Calculated properties

a-In–Ga–Zn–O with cation ratio In:Ga:Zn = 2:1:2, In atom (neighbours O at 2.13, 2.13, 2.16, 2.21, 2.21 and 2.42 Å; nearest metal In at 3.16 Å; 4.59 Å from the defect) at an O vacancy (charge +1; the missing O was bonded to 1 In, 1 Ga and 1 Zn; nearest metals Zn at 1.8 Å, In at 1.9 Å, Ga at 2.4 Å, Zn at 3.0 Å and In at 3.3 Å)
functional: LAK on r2SCAN geometries
remark: not checked against measurements; a learned potential made the glass; the isotropic part lacks core polarization; this form is never the stable one in HSE06
¹¹⁵In isotropic hyperfine coupling constant: 53.3 MHz
¹¹⁵In A-tensor principal value (smallest by absolute value): 51.4 MHz
principal value of A(¹¹⁵In) with the second-largest magnitude: 51.6 MHz
largest-magnitude eigenvalue of the In-115 hyperfine matrix: 57.1 MHz

a-In–Ga–Zn–O with cation ratio In:Ga:Zn = 4:1:1, In atom (neighbours O at 2.04, 2.05, 2.05 and 2.09 Å; nearest metal Zn at 3.24 Å; 4.51 Å from the defect) at an O vacancy (charge +1; the missing O was bonded to 1 In, 1 Ga and 2 Zn; nearest metals Ga at 1.7 Å, Zn at 2.3 Å, In at 2.4 Å, Zn at 2.5 Å and Zn at 3.3 Å)
functional: DFT (r2SCAN)
remark: not checked against measurements; a learned potential made the glass; it may ionize in a larger cell; this method's Ga and In couplings were 30 to 70% too small in two measured radicals; the isotropic part lacks core polarization; this form is never the stable one in HSE06
¹¹⁵In isotropic hyperfine coupling constant: 53.0 MHz
¹¹⁵In A-tensor principal value (smallest by absolute value): 51.6 MHz
principal value of A(¹¹⁵In) with the second-largest magnitude: 51.8 MHz
largest-magnitude eigenvalue of the In-115 hyperfine matrix: 55.7 MHz

amorphous In-Ga-Zn oxide (In:Ga:Zn = 3:2:1), In atom (neighbours O at 2.09, 2.13, 2.15, 2.18 and 2.19 Å; nearest metal In at 3.24 Å; 2.34 Å from the defect) at an O vacancy (charge +1; the missing O was bonded to 3 In; nearest metals In at 2.1 Å, In at 2.2 Å, In at 2.3 Å, Ga at 3.0 Å and Ga at 3.4 Å)
functional: LAK on r2SCAN geometries
remark: not checked against measurements; a learned potential made the glass; it may ionize in a larger cell; the isotropic part lacks core polarization; this form is never the stable one in HSE06
¹¹⁵In isotropic hyperfine coupling constant: 122 MHz
¹¹⁵In A-tensor principal value (smallest by absolute value): 111 MHz
principal value of A(¹¹⁵In) with the second-largest magnitude: 114 MHz
largest-magnitude eigenvalue of the In-115 hyperfine matrix: 141 MHz

am-InGaZnO4, In atom (neighbours O at 2.11, 2.12 and 2.19 Å; H at 1.98 Å; nearest metal Zn at 2.99 Å; 1.94 Å from the defect) with the most spin in its sphere at an O vacancy holding one H (charge 0; as H on metal; the missing O was bonded to 2 In and 1 Zn; nearest metals In at 1.9 Å, In at 2.2 Å, Zn at 2.4 Å, Ga at 3.4 Å and Ga at 3.6 Å)
functional: DFT (r2SCAN)
remark: not checked against measurements; a learned potential made the glass; it may ionize in a larger cell; this method's Ga and In couplings were 30 to 70% too small in two measured radicals; the isotropic part lacks core polarization; this form is never the stable one in HSE06
¹¹⁵In isotropic hyperfine coupling constant: 5068 MHz
¹¹⁵In A-tensor principal value (smallest by absolute value): 5003 MHz
principal value of A(¹¹⁵In) with the second-largest magnitude: 5012 MHz
largest-magnitude eigenvalue of the In-115 hyperfine matrix: 5191 MHz

amorphous ternary oxide containing indium and gallium in a mole ratio of 2 to 1, In atom (neighbours O at 2.06, 2.12, 2.16, 2.19 and 2.20 Å; nearest metal Ga at 2.90 Å; 4.35 Å from the defect) at an O vacancy (charge +1; the missing O was bonded to 2 In and 1 Ga; nearest metals Ga at 1.8 Å, In at 2.2 Å, In at 2.6 Å, In at 3.2 Å and In at 3.4 Å)
functional: HSE06 on r2SCAN geometries
remark: not checked against measurements; a learned potential made the glass; it may ionize in a larger cell; this method's Ga and In couplings were 30 to 70% too small in two measured radicals; the isotropic part lacks core polarization; this form is never the stable one in HSE06
¹¹⁵In isotropic hyperfine coupling constant: 128 MHz
¹¹⁵In A-tensor principal value (smallest by absolute value): 125 MHz
principal value of A(¹¹⁵In) with the second-largest magnitude: 125 MHz
largest-magnitude eigenvalue of the In-115 hyperfine matrix: 133 MHz

a-In–Ga–Zn–O with cation ratio In:Ga:Zn = 1:2:1, In atom (neighbours O at 2.06, 2.11, 2.21, 2.22, 2.26 and 2.42 Å; nearest metal Ga at 3.09 Å; 4.48 Å from the defect) at an O vacancy (charge +1; the missing O was bonded to 1 In and 2 Ga; nearest metals Ga at 1.7 Å, In at 1.8 Å, Ga at 2.8 Å, Zn at 3.3 Å and Ga at 3.4 Å)
functional: LAK on r2SCAN geometries
remark: not checked against measurements; a learned potential made the glass; the isotropic part lacks core polarization; this form is never the stable one in HSE06
¹¹⁵In isotropic hyperfine coupling constant: 27.5 MHz
¹¹⁵In A-tensor principal value (smallest by absolute value): 26.7 MHz
principal value of A(¹¹⁵In) with the second-largest magnitude: 27.1 MHz
largest-magnitude eigenvalue of the In-115 hyperfine matrix: 28.5 MHz

a-In–Ga–Zn–O with cation ratio In:Ga:Zn = 1:3:2, In atom (neighbours O at 2.10, 2.17, 2.23, 2.25, 2.33 and 2.33 Å; nearest metal Zn at 3.27 Å; 5.01 Å from the defect) at an O vacancy (charge +1; the missing O was bonded to 2 Ga and 1 Zn; nearest metals Ga at 1.7 Å, Ga at 1.7 Å, Zn at 2.6 Å, Ga at 3.3 Å and Zn at 3.5 Å)
functional: LAK on r2SCAN geometries
remark: not checked against measurements; a learned potential made the glass; the isotropic part lacks core polarization; this form is never the stable one in HSE06
¹¹⁵In isotropic hyperfine coupling constant: 76.8 MHz
¹¹⁵In A-tensor principal value (smallest by absolute value): 74.1 MHz
principal value of A(¹¹⁵In) with the second-largest magnitude: 74.4 MHz
largest-magnitude eigenvalue of the In-115 hyperfine matrix: 81.9 MHz

amorphous ternary oxide containing indium and zinc in a mole ratio of 1 to 2, In atom (neighbours O at 2.05, 2.13, 2.16, 2.19 and 2.22 Å; nearest metal Zn at 3.05 Å; 3.3 Å from the defect) at interstitial H (charge 0; as H on metal; nearest metals Zn at 1.7 Å, In at 2.2 Å, Zn at 2.3 Å, Zn at 2.7 Å and In at 3.2 Å)
functional: HSE06 on r2SCAN geometries
remark: a learned potential made the glass; the structure isn't a minimum in HSE06; this method's Ga and In couplings were 30 to 70% too small in two measured radicals; the isotropic part lacks core polarization; this form is never the stable one in HSE06
¹¹⁵In isotropic hyperfine coupling constant: -29.6 MHz
¹¹⁵In A-tensor principal value (smallest by absolute value): -28.5 MHz
principal value of A(¹¹⁵In) with the second-largest magnitude: -29.4 MHz
largest-magnitude eigenvalue of the In-115 hyperfine matrix: -30.8 MHz